First-principles data

compound  symmetry  functional  computed band gap [eV]
La2HfO5  C2/c  hybrid DFT (HSE06)  5.1
rhombohedral Tc2LaLiO6  R3, No. 146  hybrid DFT (HSE06)  2.6